First-principles data

NiWF₆ [R3̄]; HSEsol; magnetic moment 0.0 μB/atom
Be₂ZnCdSe₄ [I4̄]; PET-OMAD-S (machine-learned potential); shear modulus (Hill average) 32.65 GPa; Young's modulus (Hill average) 83.92 GPa; highest zone-centre vibration of the computed cell 513.4 cm⁻¹; energy of mixing from BeCdSe2 and BeZnSe2 in the I-42d structure 8.348 meV/atom; Poisson's ratio (Hill average) 0.285; longitudinal speed of sound in a polycrystal 4.585 km/s